compound, space group, system, functional, remark, result
B₄Cs₂O₉Si(100) surface, C2, -, r2SCAN, -, surface energy 0.65 J/m2
Bi₁₂Pd₄Sr, Im3̄, -, r²SCAN+rVV10, -, theoretical band gap 0.00 eV
tetradymite (Bi₂STe₂), R3̄m, -, r²SCAN+rVV10, -, energy of formation -0.34 eV/atom
Cd₁₁CuHg₁₂O₂₄, C2/m, -, r2SCAN, -, theoretical band gap 0.60 eV
Er₂HfO₁₂Rh₂Th₂, C2/m, -, r2SCAN, 4f moments left out, net moment 0.00 μB/atom
AlIrO₄, P2₁/c, -, r2SCAN, -, volume 9.8 Å³/atom
MoRu₂(201̄) surface, C2/m, slab: large, RPBE, -, adsorption energy of H2O by RPBE -0.35 eV; adsorption energy of NH3 by RPBE -0.66 eV; adsorption energy of H2O less that of NH3 by RPBE 0.313 eV
La3IrO7, Cmcm, -, r2SCAN, -, largest atomic moment 0.82 μB; magnetisation 0.00 T; lead of parallel spins over the best other order -20 meV per magnetic atom
M-LiO₈Ta₃, -, -, r2SCAN, -, density 8.18 g/cm³; energy above competing phases -10 meV/atom; cohesive energy 7.05 eV/atom
SrRu3O9, P21/m, -, r2SCAN, -, volume 12.2 Å³/atom
Bi₉LiO₂₆Si₆(101̄0) surface, P3, -, r2SCAN, -, surface energy 0.76 J/m2
B₁₄Ca₇Rh₂₀, Fmmm, -, r2SCAN, -, theoretical band gap 0.00 eV